First-principles data

BaSr2CaS4 (Cmmm)
functional: HSE06
atomic volume: 27.7 Å3/atom

Mo$_{3}$Nb$_{5}$ (P4/mmm), at 4.5 GPa
functional: PET-OMat-S (machine-learned potential)
atomic volume: 16.9 Å3/atom

SnScMg$_{2}$ (P4/mmm), -1.2% biaxial strain in the (001) plane
functional: WC
atomic volume: 21.2 Å3/atom

ordered Pt$_{3}$Si$_{0.5}$Ge$_{0.5}$ (I$\bar{4}$2m)
functional: r2SCAN
atomic volume: 15.0 Å3/atom

HgCd$_{2}$MgTe$_{4}$ (P3m1)
functional: PET-MAD-S 1.6+D3(BJ) (machine-learned potential)
atomic volume: 34.3 Å3/atom

Ge$_{2}$C (I$\bar{4}$m2)
functional: PBEsol
atomic volume: 15.0 Å3/atom

Hf$_{2}$SrBa$_{3}$SeS$_{7}$ (P1)
functional: r2SCAN
atomic volume: 30.9 Å3/atom

Zn$_{4}$Cd$_{3}$S$_{6}$Se (R3m)
functional: r2SCAN
atomic volume: 22.4 Å3/atom